First-principles data

Q: What does DD-PBE0 give for interstitial H in amorphous In-Sn-Zn oxide (In:Sn:Zn = 4:1:1) (remark: a learned potential made the glass; not checked against measurements; leaves out levels buried in the valence band; some of its traps are shallow in r2SCAN, and may ionise in a larger cell)?
A: The standard deviation over sites of the filled Kohn-Sham defect level (charge -1, as a hydroxyl beside two trapped electrons) is 0.47 eV.